DFT results

crystal	symmetry	case	method	volume per atom [A^3/atom]
triclinic Cs₂Sb₂STe₃	P1, no. 1	-	MS0	46
Cu2CdGeS2Se2	Fmm2	-	r2SCAN	21
ZnTaNO2	I4/mcm	-	r2SCAN	11
trigonal Hf₄TiS₆Se₄	P3m1, no. 156	+1% [11̄00] uniaxial strain	PET-OMat-S+D3(BJ) (machine-learned potential)	22
SrNiSi	P4/nmm	-0.5% biaxial strain in the (001) plane	PBEsol	22
tetragonal Sc-In-Ga compound Sc₃In₂Ga	P4/mmm, no. 123	-	PBEsol	20
monoclinic In-Sn-Pb compound In₈SnPb	C2/m, no. 12	-	HSE12	27
tetragonal lead mercury zinc selenide PbHg₂Zn₂Se₅	I4̄m2, no. 119	-	PBEsol	28
monoclinic InGaAl₄N₅As	Cm, no. 8	-	HSE06	13
tetragonal Sc-Rh-Au compound ScRhAu₂	P4/mmm, no. 123	-1.5% [110] uniaxial strain	PET-MAD-S 1.6 (machine-learned potential)	17
tetragonal lithium cadmium gallium sulfide LiCd₂GaS₄	I4̄2m, no. 121	-	PET-OMat-S (machine-learned potential)	23
monoclinic Cu₂CdGeSeTe₃	Cm, no. 8	biaxial ε_∥ = +1.5%, (001) plane	PBEsol	27
orthorhombic Cd₆STe₅	C222, no. 21	-	PET-OMAD-S (machine-learned potential)	32
tetragonal Ga₄AlSb₄As	I4̄m2, no. 119	-	r2SCAN	28
Zn4Si3GeN8	P1	-	PET-MAD-S 1.6 (machine-learned potential)	11
TiMoPtAl5	Pmm2	-	r²SCAN+rVV10	15